DFT results

| Formula | Space group | Case | Theory | Remark | Result |
|---|---|---|---|---|---|
| aminated (001) surface of monoclinic HfO2 with 3.8 bridging NH2 and 3.8 bridging OH groups per nm² | - | N atom (bonded to 2 H and N; accepting an H bond from N, donating an H bond to O) of intact adsorbed N2H4, adsorbed at a surface density of 0.95 × 10¹⁴ per cm² | HSE06 ΔSCF on r2SCAN+rVV10 geometries | not checked against measurements; the surface is metastable, as it has a lower form | ΔEB(N 1s) relative to N coordinated by 2 H and one N in N2H4 gas -0.90 eV |
| monoclinic ZrO2 | P21/c, no. 14 | N(O)–Ti(Zr) pair, charge +3, on the O site with 3 Zr at 2.05 to 2.16 Å, atom: N with 2 O at 1.44 to 1.46 Å, 1 Ti at 1.99 Å and 2 Zr at 2.49 to 2.84 Å, part of the defect | HSE06 ΔSCF on r2SCAN geometries | such values missed their lab check | N 1s core-level binding energy shift relative to substitutional N on the O site in charge state -1 6.53 eV |
| α-cristobalite SiO2(101) with 4.9 single silanols per nm² | - | N atom (in a molecule with no bond to the surface; bonded to 2 C and Zr; one of 4 alike) of intact adsorbed Zr(NEtMe)4, coverage 0.61 per nm² | PBEsol ΔSCF on r2SCAN+rVV10 geometries | not checked against measurements; at best metastable, as a reacted form is lower | N 1s binding energy shift relative to N bonded to 2 C and Zr in gas-phase TEMAZ 0.25 eV |